DFT results

| crystal | symmetry | system | theory | remark | smallest nearest-neighbour separation between chlorine atoms [Å] | d_min(Cl–N) [Å] | d_min(Cl–Ta) [Å] | smallest nearest-neighbour separation between nitrogen atoms [Å] | d_min(N–Ta) [Å] | smallest nearest-neighbour separation between tantalum atoms [Å] |
|---|---|---|---|---|---|---|---|---|---|---|
| cubic TaN | Fm-3m | randomly placed Cl atoms on N sites, c = 12.0/100 per lattice site, or 24% relative to N sites only | PBEsol | the perfect host distorts too; the lattice partly rebuilt itself on relaxing; a cell changed shape, which a film might not allow; not fully relaxed | 2.67 | 2.54 | 2.36 | 2.52 | 1.94 | 2.54 |